compound	space group	theory	result
Cu₅CsSe₃	No. 51	DFT-r2SCAN	C11 53.2 GPa; C12 26.5 GPa; C13 19.9 GPa; C22 86.6 GPa; C23 15.7 GPa; C33 51.8 GPa
C11H16NO5P	P21	r2SCAN+rVV10	C46 0.9 GPa
Fe₅Mn₂₄	No. 42	DFT-r2SCAN	C44 38.4 GPa; C55 44.3 GPa; C66 69.6 GPa
CdI₂O₆	No. 19	r2SCAN+rVV10	C44 23.9 GPa; C55 27.9 GPa; C66 28.8 GPa